DFT results

Q: What does r2SCAN+rVV10 give for IrSCl3 in Cm?
A: The magnetic moment is 0.0 μB per atom.

Task: estimate the r²SCAN result for Cs2TlTaS4 in Cmc21.
Answer: density 4.67 g/cm³, energy above competing phases 29 meV/atom and cohesive energy 4.18 eV/atom

Task: estimate the r²SCAN result for CsTl₄F₅ in P4/n.
Answer: density 7.67 g/cm³, energy above competing phases 28 meV/atom and cohesive energy 3.39 eV/atom

Q: What does r2SCAN+U+rVV10 give for MgMn₃NCl₅ in P2₁/m?
A: The largest atomic moment is 4.31 μB, the magnetisation is 0.00 T and the lead of parallel spins over the best other order is -148 meV per magnetic atom.

Q: What does GGA-PBEsol give for Bi2HgF8 in C2/m?
A: The formation energy is -2.1 eV per atom.

Task: estimate the r2SCAN+U result for CaCrO(AsO₄) in C2/c.
Answer: volume 12 Å³ per atom

Q: What does r²SCAN give for Li2SrEuP2 in P-3m1?
A: The formation energy is -1.2 eV per atom.

Q: What does GGA-PBE give for BaSnSb₂ in I-42d?
A: The magnetic moment is 0.0 μB per atom.

Q: What does rev-vdW-DF2 give for Ge2As in R-3m?
A: The density is 5.22 g/cm³, the energy above competing phases is 33 meV/atom and the states at Fermi level is 0.08 per eV per atom.

When LiClO4 (orthorhombic, Pnma) is measured, the density is 2.428 g/cm³.
Q: What does GGA-PBE give for LiClO₄ in F-43m?
A: The density is 1.77 g/cm³ and the cohesive energy is 2.92 eV/atom.

As measured, Li2MoO4 (R-3) has a density of 3.03 g/cm³ (single crystal).
Q: What does r²SCAN give for Li2MoO4 in R-3?
A: The density is 3.07 g/cm³, the energy above competing phases is -61 meV/atom and the cohesive energy is 5.20 eV/atom.

Q: What does r²SCAN give for NaRh₂As₂ in I4/mmm?
A: The volume is 19 Å³ per atom.

Task: estimate the r²SCAN result for Li₄MoAs₃ in C2/m.
Answer: magnetic moment 0.0 μB per atom

Task: estimate the r2SCAN+rVV10 result for Cs₂PdF₄ in P4₂/mnm.
Answer: bulk modulus 20 GPa

Task: estimate the r2SCAN+rVV10 result for Y4Th3Te12 in C2/m.
Answer: density 6.08 g/cm³ and cohesive energy 5.01 eV/atom

Q: What does r²SCAN give for KRuF₆ in R-3m?
A: The shear modulus is 10 GPa and the Young's modulus is 26 GPa.